Calculated properties

* thermal ALD of Mo on Mo(321) from MoCl5, then Si2H6, doses: 10 Pa for 2 s then 100 Pa for 10 s, with 5 s purges: a mean-field microkinetic model on RPBE//rev-vdW-DF2 (worse than guessing on published processes) (remark: this model missed its lab check; every site acts as a step edge in the model; some by-products' volatility is assumed; self-limited growth) net Mo growth per cycle (200 °C) 3.3 atoms/nm², net Mo growth per cycle (300 °C) 3.9 atoms/nm²